PET-MAD-S 1.6+D3(BJ) (machine-learned potential) predicts that B2 RbI (-1% biaxial strain parallel to (001)) has an energy difference ΔE with respect to the unstrained lattice of 1.060 meV per atom and an average of the two in-plane principal stresses (tension taken as positive) of -0.402 GPa.
PET-OMat-S (machine-learned potential) predicts that a 2D form of CdNiTiTe4 (cadmium nickel titanium telluride) (isotropic in-plane strain of +0.5%) has an energy difference ΔE with respect to the unstrained lattice of 0.248 meV per atom and an average in-plane stress σ2D (+ tensile, − compressive) of 0.439 N/m.
DFT-r2SCAN gives the Ti-Nb-Co compound TiNbCo4 [F-43m] (+1.5% biaxial strain parallel to (001)) (remark: doubtful) an energy difference ΔE with respect to the unstrained lattice of 3.993 meV per atom and an average of the two in-plane principal stresses (tension taken as positive) of 3.426 GPa.
DFT-PBEsol predicts that GeSiCSn [Pmn21] (+2% uniaxial strain along [001], other dimensions held) has an energy difference ΔE with respect to the unstrained lattice of 3.383 meV per atom and a longitudinal stress in uniaxial tension (+) or compression (−) of 3.112 GPa.
EAM (force field) predicts that W3Mo3Co7 [R3m] (+3% uniaxial strain along [0001]) has an energy difference ΔE with respect to the unstrained lattice of 8.186 meV per atom and a longitudinal stress in uniaxial tension (+) or compression (−) of 6.308 GPa.
DFT-PBEsol predicts that a 2D form of ZrTi2SnS8 (zirconium titanium tin sulfide) (isotropic in-plane strain of +1%) has an energy difference ΔE with respect to the unstrained lattice of 1.725 meV per atom and an average in-plane stress σ2D (+ tensile, − compressive) of 0.872 N/m.
MACE-MPA-0 (machine-learned potential) predicts that the Fe-Pt-Pd compound Fe6PtPd5 [P4/mmm] (uniaxial [100] strain of -0.8%) has an energy difference ΔE with respect to the unstrained lattice of 0.668 meV per atom and a longitudinal stress in uniaxial tension (+) or compression (−) of -1.920 GPa.
DFT-PBE predicts that LaYSc2O6 [P-6m2] (+3% uniaxial strain along [1-100], other dimensions held) has an energy difference ΔE with respect to the unstrained lattice of 8.252 meV per atom and a longitudinal stress in uniaxial tension (+) or compression (−) of 6.250 GPa.
MACE-MPA-0 (machine-learned potential) predicts that the Fe-Pt-Ni compound Fe2PtNi [Cmmm] ((010) biaxial strain, ε∥ = +3%, ε⊥ = 0) has an energy difference ΔE with respect to the unstrained lattice of 28.55 meV per atom and an average of the two in-plane principal stresses (tension taken as positive) of 11.13 GPa.
PET-MAD-S 1.6 (machine-learned potential) gives HfZr5N6 [C2/m] (+1.5% uniaxial strain along [001], other dimensions held) an energy difference ΔE with respect to the unstrained lattice of 3.132 meV per atom and a longitudinal stress in uniaxial tension (+) or compression (−) of 5.403 GPa.
MACE-MPA-0 (machine-learned potential) gives PtPdSi2 (platinum palladium silicide) [P21/m] (-2% biaxial strain parallel to (001)) an energy difference ΔE with respect to the unstrained lattice of 8.939 meV per atom and an average of the two in-plane principal stresses (tension taken as positive) of -4.910 GPa.
AM05 gives cubic InAs [F-43m] (+1% biaxial strain parallel to (110)) an energy difference ΔE with respect to the unstrained lattice of 1.758 meV per atom and an average of the two in-plane principal stresses (tension taken as positive) of 0.994 GPa.
DFT-PBEsol predicts that RuCo3Si4 [R3] (+3% biaxial strain in the (10-10) plane) (remark: doubtful) has an energy difference ΔE with respect to the unstrained lattice of 24.15 meV per atom.
DFT-r2SCAN predicts that ordered Sr0.5Ca0.5TiO3 [Cmmm] (-2% biaxial strain parallel to (001)) (remark: doubtful) has an energy difference ΔE with respect to the unstrained lattice of 9.702 meV per atom.
DFT (LDA) predicts that Ge2Si4C [Cm] (-2% biaxial strain in the (010) plane) (remark: doubtful) has an energy difference ΔE with respect to the unstrained lattice of 10.71 meV per atom.
SCAN gives a 2D form of ZrSnSe4 (zirconium tin selenide) (isotropic in-plane strain of -1.5%) an energy difference ΔE with respect to the unstrained lattice of 5.367 meV per atom and an average in-plane stress σ2D (+ tensile, − compressive) of -1.185 N/m.
PET-OMAD-S (machine-learned potential) gives B1 ZnO (+3% biaxial strain parallel to (001)) an energy difference ΔE with respect to the unstrained lattice of 9.498 meV per atom and an average of the two in-plane principal stresses (tension taken as positive) of 4.781 GPa.
MACE-MPA-0 (machine-learned potential) gives theta-Ga2Cu [P4/mmm] (-2.25% biaxial strain parallel to (001)) an energy difference ΔE with respect to the unstrained lattice of 5.544 meV per atom and an average of the two in-plane principal stresses (tension taken as positive) of -2.602 GPa.
PBE+rVV10L gives ordered Cd0.5Hg0.5BeS2 [P3m1] (uniaxial [0001] strain of -0.75%) an energy difference ΔE with respect to the unstrained lattice of 0.481 meV per atom and a longitudinal stress in uniaxial tension (+) or compression (−) of -0.969 GPa.
PET-OMat-S (machine-learned potential) gives TaO2F [P42/mmc] (+3% biaxial strain parallel to (001)) an energy difference ΔE with respect to the unstrained lattice of 36.43 meV per atom and an average of the two in-plane principal stresses (tension taken as positive) of 11.76 GPa.
DFT-PBEsol predicts that cubic Ba2BiTaO6 [Fm-3m] (+1% uniaxial strain along [111]) has an energy difference ΔE with respect to the unstrained lattice of 0.395 meV per atom and a longitudinal stress in uniaxial tension (+) or compression (−) of 0.798 GPa.
SevenNet-0 (machine-learned potential) gives B2 MnV ([001]–[110] shear strain: +1.8%) an energy difference ΔE with respect to the unstrained lattice of -0.090 meV per atom and a shearing stress (τ) of -0.157 GPa.
PET-OMat-S (machine-learned potential) predicts that the Mn-Co-Pt compound Mn3Co3Pt2 [P4mm] (uniaxial [110] strain of +2.4%) (remark: not the ground state) has an energy difference ΔE with respect to the unstrained lattice of 4.049 meV per atom and a longitudinal stress in uniaxial tension (+) or compression (−) of 4.038 GPa.
PET-OMAD-S (machine-learned potential) gives Ga2NAs [P-4m2] ([100]–[001] shear strain: +2.25%) an energy difference ΔE with respect to the unstrained lattice of 1.911 meV per atom and a shearing stress (τ) of 1.577 GPa.
DFT-r2SCAN gives Si3As3N [P63/m] (-1.5% biaxial strain parallel to (0001)) an energy difference ΔE with respect to the unstrained lattice of 3.871 meV per atom and an average of the two in-plane principal stresses (tension taken as positive) of -1.992 GPa.
DFT-PBE gives Na2LiF3 (sodium lithium fluoride) [P-3m1] ((0001) biaxial strain, ε∥ = +2%, ε⊥ = 0) an energy difference ΔE with respect to the unstrained lattice of 2.435 meV per atom and an average of the two in-plane principal stresses (tension taken as positive) of 2.225 GPa.
PBE+D3(BJ) predicts that Cd2SSe [R3m] (+3% biaxial strain in the (0001) plane, other dimensions held) has an energy difference ΔE with respect to the unstrained lattice of 17.11 meV per atom and an average of the two in-plane principal stresses (tension taken as positive) of 3.227 GPa.
GFN1-xTB (tight binding) predicts that a 2D form of Pt3SeS5 (isotropic in-plane strain of +0.75%) has an energy difference ΔE with respect to the unstrained lattice of 1.005 meV per atom and an average in-plane stress σ2D (+ tensile, − compressive) of 0.563 N/m.
WC gives Sr2ScNbO6 (strontium scandium niobium oxide) [Amm2] (-1.5% biaxial strain parallel to (010)) an energy difference ΔE with respect to the unstrained lattice of 5.750 meV per atom and an average of the two in-plane principal stresses (tension taken as positive) of -4.713 GPa.
SevenNet-l3i5 (machine-learned potential) gives Cd3B2Sn3C2 [P-6m2] ((0001) biaxial strain, ε∥ = +1.6%, ε⊥ = 0) an energy difference ΔE with respect to the unstrained lattice of 5.585 meV per atom and an average of the two in-plane principal stresses (tension taken as positive) of 2.985 GPa.
GFN1-xTB (tight binding) predicts that Al2GaBAs4 [Cm] (uniaxial [100] strain of +0.8%) has an energy difference ΔE with respect to the unstrained lattice of 0.377 meV per atom and a longitudinal stress in uniaxial tension (+) or compression (−) of 0.755 GPa.
Stillinger-Weber (force field) gives Hg7ZnSe3Te5 [R3m] (+1.5% biaxial strain in the (0001) plane) an energy difference ΔE with respect to the unstrained lattice of 3.333 meV per atom and an average of the two in-plane principal stresses (tension taken as positive) of 1.143 GPa.